LDA predicts that a (001) rs-SrO/rs-BaO SL (2 and 2 cation planes in turn, stress-free) (remark: not checked against measurements) has an energy relative to 0.5 rock-salt SrO + 0.5 rock-salt BaO of 56.1 meV per formula unit.